Simulation summary

Calculations on the reaction AsH3(g) → AsH2* + H* (dissociative adsorption) at the two atoms of one dimer (bare Si and bare Si) on clean Si(001)-(2×1) under +1.5% biaxial strain (2.44 nm² cell) with transition-state theory on RPBE//r2SCAN+rVV10 (remark: r2SCAN+rVV10 missed its lab check on barriers) yield a log10 of the rate of crossing the barrier in s⁻¹ (from the gas at 1 Torr, per free site, 400 °C) of 1.6, a log10 of the rate of crossing the barrier in s⁻¹ (from the gas at 1 Torr, per free site, 600 °C) of 1.9, a log10 of the rate of crossing the barrier in s⁻¹ (from the gas at 1 Torr, per free site, 800 °C) of 2.1, a log10 of the rate of crossing the barrier in s⁻¹ (from the gas at 1 Torr, per free site, 1000 °C) of 2.2, a log10 of the rate constant of crossing the barrier in s⁻¹ (from the adsorbed state, 400 °C) of 9.4 and a log10 of the rate constant of crossing the barrier in s⁻¹ (from the adsorbed state, 600 °C) of 10.2.
Calculations on the ligand transfer F* + Si(CH3)4 → CH3* + SiF(CH3)3, which hands CH3 to a top Hf atom (originally bonded to 5 F and 3 O) on fluorinated monoclinic HfO2(-111), with 18.3 F per nm² (1.31 nm² cell) with transition-state theory on RPBE//r2SCAN+rVV10 (remark: r2SCAN+rVV10 missed its lab check on barriers; a higher saddle may lie on the way; other bonds change too; the products lie above the transition state; the starting site has a lower form; the surface is metastable, as it has a lower form) yield a log10 of the rate of crossing the barrier in s⁻¹ (from the gas at 1 Torr, per free site, 150 °C) of -35.1, a log10 of the rate of crossing the barrier in s⁻¹ (from the gas at 1 Torr, per free site, 250 °C) of -28.3 and a log10 of the rate of crossing the barrier in s⁻¹ (from the gas at 1 Torr, per free site, 350 °C) of -23.7.
With transition-state theory on HSE06-D3(BJ)//r2SCAN+rVV10 with a CCSD(T) cluster correction, we obtain for the etch step (*O)3Si(CH3) + H2O(g) → (*O)2Si(CH3)(OH) + *OH (H2O breaking the Si-O back bond) on a-SiO₂ with 4.1 Si-CH₃ groups/nm² (at the Si that starts bonded to O at 1.62, O at 1.64, O at 1.67 and C at 1.85 Å, whose 1.62 Å bond breaks, 1.45 nm² cell) (remark: r2SCAN+rVV10 missed its lab check on barriers; may include the release of crowding strain; one patch of a glass that a learned potential made; one site of one small amorphous model) a log10 of the rate of crossing the barrier in s⁻¹ (from the gas at 1 Torr, per free site, 25 °C) of -19.7, a log10 of the rate of crossing the barrier in s⁻¹ (from the gas at 1 Torr, per free site, 250 °C) of -10.4, a log10 of the rate of crossing the barrier in s⁻¹ (from the gas at 1 Torr, per free site, 600 °C) of -5.3, a log10 of the rate constant of crossing the barrier in s⁻¹ (from the adsorbed state, 25 °C) of -15.2, a log10 of the rate constant of crossing the barrier in s⁻¹ (from the adsorbed state, 250 °C) of -4.0 and a log10 of the rate constant of crossing the barrier in s⁻¹ (from the adsorbed state, 600 °C) of 1.9.
Calculations on the reaction SiH4(g) → SiH3* + H* (dissociative adsorption; SiH3 goes to the N atom and H to the Ga atom) at two bonded surface atoms (bare Ga and bare N) on clean GaN (112̄0) (1.14 nm² cell) with transition-state theory on HSE06-D3(BJ)//r2SCAN+rVV10 (remark: r2SCAN+rVV10 missed its lab check on barriers) yield a log10 of the rate of crossing the barrier in s⁻¹ (from the gas at 1 Torr, per free site, 700 °C) of 3.8, a log10 of the rate of crossing the barrier in s⁻¹ (from the gas at 1 Torr, per free site, 900 °C) of 3.5, a log10 of the rate of crossing the barrier in s⁻¹ (from the gas at 1 Torr, per free site, 1100 °C) of 3.4, a log10 of the rate constant of crossing the barrier in s⁻¹ (from the adsorbed state, 700 °C) of 10.8, a log10 of the rate constant of crossing the barrier in s⁻¹ (from the adsorbed state, 900 °C) of 11.2 and a log10 of the rate constant of crossing the barrier in s⁻¹ (from the adsorbed state, 1100 °C) of 11.4.
With transition-state theory on HSE06-D3(BJ)//r2SCAN+rVV10, we obtain for the etch step HCl(g) → Cl (on 1 W) + H (on 1 O) (HCl splitting its H-Cl bond, starting over W and O) on bare monoclinic WO3(001) (1.08 nm² cell) (remark: not checked against measurements) a log10 of the rate of crossing the barrier in s⁻¹ (from the gas at 1 Torr, per free site, 600 °C) of 4.2, a log10 of the rate constant of crossing the barrier in s⁻¹ (from the adsorbed state, 25 °C) of 9.8, a log10 of the rate constant of crossing the barrier in s⁻¹ (from the adsorbed state, 250 °C) of 10.8 and a log10 of the rate constant of crossing the barrier in s⁻¹ (from the adsorbed state, 600 °C) of 11.4.
Calculations on the ligand transfer F* + SiCl4 → Cl* + SiFCl3, which hands Cl to the added Hf atom (originally bonded to 6 F) on HfF₄(100) slab with one more HfF₄ unit (1.52 nm² cell) with transition-state theory on r2SCAN+rVV10 (remark: this method missed its lab check on barriers) yield a log10 of the rate of crossing the barrier in s⁻¹ (from the gas at 1 Torr, per free site, 150 °C) of -1.6, a log10 of the rate of crossing the barrier in s⁻¹ (from the gas at 1 Torr, per free site, 250 °C) of -1.3, a log10 of the rate of crossing the barrier in s⁻¹ (from the gas at 1 Torr, per free site, 350 °C) of -1.0, a log10 of the rate constant of crossing the barrier in s⁻¹ (from the adsorbed state, 150 °C) of 3.3, a log10 of the rate constant of crossing the barrier in s⁻¹ (from the adsorbed state, 250 °C) of 4.9 and a log10 of the rate constant of crossing the barrier in s⁻¹ (from the adsorbed state, 350 °C) of 5.9.
With transition-state theory on HSE06-D3(BJ)//r2SCAN+rVV10 with a ωB97M-V cluster correction, we obtain for the etch step (*Ge)2(*GeCl)GeCl + H2O(g) → (*Ge)2(*GeCl)Ge(OH) + HCl(g) (H2O replacing Cl) on germanium (100) surface in the 2×1 reconstruction with one chlorine atom at each end of every dimer (1.28 nm² cell) (remark: r2SCAN+rVV10 missed its lab check on barriers; the products lie above the transition state) a log10 of the rate of crossing the barrier in s⁻¹ (from the gas at 1 Torr, per free site, 25 °C) of -5.0, a log10 of the rate of crossing the barrier in s⁻¹ (from the gas at 1 Torr, per free site, 250 °C) of -2.1, a log10 of the rate of crossing the barrier in s⁻¹ (from the gas at 1 Torr, per free site, 600 °C) of -0.5, a log10 of the rate constant of crossing the barrier in s⁻¹ (from the adsorbed state, 25 °C) of -2.8, a log10 of the rate constant of crossing the barrier in s⁻¹ (from the adsorbed state, 250 °C) of 3.5 and a log10 of the rate constant of crossing the barrier in s⁻¹ (from the adsorbed state, 600 °C) of 6.8.
Calculations on the etch step (*Ge)(*Si)SiF2 + HF(g) → (*Ge)SiF3 + *SiH (HF breaking the Si-Si back bond; once the site has reacted with 1 F2) on (2×1) Si₀.₅Ge₀.₅(100) with one fluorine atom chemisorbed on each atom of the surface dimers (at the Si that starts bonded to F at 1.59, F at 1.59, Si at 2.34 and Ge at 2.38 Å, whose 2.34 Å bond breaks, 1.22 nm² cell) with transition-state theory on r2SCAN+rVV10 (remark: this method missed its lab check on barriers; one random arrangement of the alloy) yield a log10 of the rate of crossing the barrier in s⁻¹ (from the gas at 1 Torr, per free site, 25 °C) of -12.4, a log10 of the rate of crossing the barrier in s⁻¹ (from the gas at 1 Torr, per free site, 250 °C) of -6.1, a log10 of the rate of crossing the barrier in s⁻¹ (from the gas at 1 Torr, per free site, 600 °C) of -2.7, a log10 of the rate constant of crossing the barrier in s⁻¹ (from the adsorbed state, 25 °C) of -10.6, a log10 of the rate constant of crossing the barrier in s⁻¹ (from the adsorbed state, 250 °C) of -0.9 and a log10 of the rate constant of crossing the barrier in s⁻¹ (from the adsorbed state, 600 °C) of 4.4.
Calculations on the etch step *Al + *OH + HF(g) → *Al-F + H2O(g) (HF turning OH into H2O) on (101̄0) surface of AlN with one OH bonded to each outermost aluminum atom and one H to each outermost nitrogen atom (0.93 nm² cell) with transition-state theory on rev-vdW-DF2//r2SCAN+rVV10 (remark: not checked against measurements; the surface is metastable, as it has a lower form) yield a log10 of the rate of crossing the barrier in s⁻¹ (from the gas at 1 Torr, per free site, 600 °C) of 4.3, a log10 of the rate constant of crossing the barrier in s⁻¹ (from the adsorbed state, 25 °C) of 7.8, a log10 of the rate constant of crossing the barrier in s⁻¹ (from the adsorbed state, 250 °C) of 9.7 and a log10 of the rate constant of crossing the barrier in s⁻¹ (from the adsorbed state, 600 °C) of 10.7.
Calculations on the etch step CHF3(g) → CHF2 (on 1 Cu) + F (on 3 Cu) (CHF3 breaking its C-F bond) on uncovered Cu(111) surface (0.88 nm² cell) with transition-state theory on rev-vdW-DF2//r2SCAN+rVV10 (remark: not checked against measurements) yield a log10 of the rate of crossing the barrier in s⁻¹ (from the gas at 1 Torr, per free site, 25 °C) of -23.0, a log10 of the rate of crossing the barrier in s⁻¹ (from the gas at 1 Torr, per free site, 250 °C) of -11.5, a log10 of the rate of crossing the barrier in s⁻¹ (from the gas at 1 Torr, per free site, 600 °C) of -5.1 and a log10 of the rate constant of crossing the barrier in s⁻¹ (from the adsorbed state, 25 °C) of -14.7.
With transition-state theory on r2SCAN+rVV10, we obtain for the reaction N-H* + Si2Cl6 → N-Si(SiCl3)Cl2* + HCl (first ligand exchange; SiCl3 = trichlorosilyl) on NH₂/NH-terminated β-Si₃N₄(0001) (6.0 NH₂ nm⁻², 6.0 NH nm⁻²) (1.50 nm² cell) (remark: this method missed its lab check on barriers) a log10 of the rate of crossing the barrier in s⁻¹ (from the gas at 1 Torr, per free site, 100 °C) of 2.1, a log10 of the rate of crossing the barrier in s⁻¹ (from the gas at 1 Torr, per free site, 200 °C) of 1.5, a log10 of the rate of crossing the barrier in s⁻¹ (from the gas at 1 Torr, per free site, 300 °C) of 1.1, a log10 of the rate of crossing the barrier in s⁻¹ (from the gas at 1 Torr, per free site, 400 °C) of 0.8, a log10 of the rate constant of crossing the barrier in s⁻¹ (from the adsorbed state, 100 °C) of 6.2 and a log10 of the rate constant of crossing the barrier in s⁻¹ (from the adsorbed state, 200 °C) of 7.6.
With transition-state theory on rev-vdW-DF2//r2SCAN+rVV10, we obtain for the reaction Al(CH3)3(g) + NH2* → NH(Al(CH3)2)* + CH4(g) (exchange with a surface group; the two bonds swap partners) at a surface In atom on otherwise H-covered InN(0001) (H on three top atoms in four, a neighbouring In bears H, 1.30 nm² cell) (remark: not checked against measurements; other bonds change too; the surface rearranged as it relaxed) a log10 of the rate of crossing the barrier in s⁻¹ (from the gas at 1 Torr, per free site, 400 °C) of 0.7, a log10 of the rate of crossing the barrier in s⁻¹ (from the gas at 1 Torr, per free site, 550 °C) of 0.6 and a log10 of the rate of crossing the barrier in s⁻¹ (from the gas at 1 Torr, per free site, 700 °C) of 0.6.
With transition-state theory on ωB97M-V//r2SCAN+rVV10, we obtain for the ligand transfer F* + SiCl4 → Cl* + SiFCl3, which hands Cl to a top Ga atom (originally bonded to 3 F and 2 O) on fluorinated β-Ga₂O₃ (010) surface with an F coverage of 11.6 nm⁻² (1.37 nm² cell) (remark: r2SCAN+rVV10 missed its lab check on barriers; the surface is metastable, as it has a lower form) a log10 of the rate of crossing the barrier in s⁻¹ (from the gas at 1 Torr, per free site, 150 °C) of 3.6, a log10 of the rate of crossing the barrier in s⁻¹ (from the gas at 1 Torr, per free site, 250 °C) of 3.0, a log10 of the rate of crossing the barrier in s⁻¹ (from the gas at 1 Torr, per free site, 350 °C) of 2.6, a log10 of the rate constant of crossing the barrier in s⁻¹ (from the adsorbed state, 150 °C) of 8.2, a log10 of the rate constant of crossing the barrier in s⁻¹ (from the adsorbed state, 250 °C) of 9.1 and a log10 of the rate constant of crossing the barrier in s⁻¹ (from the adsorbed state, 350 °C) of 9.7.
Calculations on the reaction Si2H6(g) → Si2H5* + H* (dissociative adsorption; Si2H5 goes to the C atom and H to the Si atom) at the two atoms of one dimer (bare Si and bare C) on unpassivated, adsorbate-free Si(001) surface, 2×1 (2.36 nm² cell) with transition-state theory on RPBE//r2SCAN+rVV10 (remark: r2SCAN+rVV10 missed its lab check on barriers) yield a log10 of the rate of crossing the barrier in s⁻¹ (from the gas at 1 Torr, per free site, 400 °C) of -1.7, a log10 of the rate of crossing the barrier in s⁻¹ (from the gas at 1 Torr, per free site, 600 °C) of -0.8, a log10 of the rate of crossing the barrier in s⁻¹ (from the gas at 1 Torr, per free site, 800 °C) of -0.3 and a log10 of the rate of crossing the barrier in s⁻¹ (from the gas at 1 Torr, per free site, 1000 °C) of 0.1.
With transition-state theory on HSE06-D3(BJ)//r2SCAN+rVV10, we obtain for the etch step CH2F2(g) → CH2F (on 1 O) + F (on 1 Al) (CH2F2 breaking its C-F bond) on adsorbate-free α-Al₂O₃(0001) (1.37 nm² cell) (remark: not checked against measurements) a log10 of the rate of crossing the barrier in s⁻¹ (from the gas at 1 Torr, per free site, 250 °C) of 0.1, a log10 of the rate of crossing the barrier in s⁻¹ (from the gas at 1 Torr, per free site, 600 °C) of 0.6, a log10 of the rate constant of crossing the barrier in s⁻¹ (from the adsorbed state, 25 °C) of -2.9, a log10 of the rate constant of crossing the barrier in s⁻¹ (from the adsorbed state, 250 °C) of 3.5 and a log10 of the rate constant of crossing the barrier in s⁻¹ (from the adsorbed state, 600 °C) of 6.9.
Calculations on the reaction OH* + MeSO3H → O3SMe* + H2O (surface group's replacement) on hydroxylated rutile SnO₂(110) (4.7 terminal OH nm⁻², 4.7 bridging OH nm⁻²) (1.29 nm² cell) with transition-state theory on rev-vdW-DF2//r2SCAN+rVV10 (remark: not checked against measurements; sensitive to the slab's thickness) yield a log10 of the rate of crossing the barrier in s⁻¹ (from the gas at 1 Torr, per free site, 100 °C) of 2.0, a log10 of the rate of crossing the barrier in s⁻¹ (from the gas at 1 Torr, per free site, 200 °C) of 1.5, a log10 of the rate of crossing the barrier in s⁻¹ (from the gas at 1 Torr, per free site, 300 °C) of 1.2, a log10 of the rate of crossing the barrier in s⁻¹ (from the gas at 1 Torr, per free site, 400 °C) of 1.0, a log10 of the rate constant of crossing the barrier in s⁻¹ (from an intermediate, 100 °C) of 4.2 and a log10 of the rate constant of crossing the barrier in s⁻¹ (from an intermediate, 200 °C) of 6.0.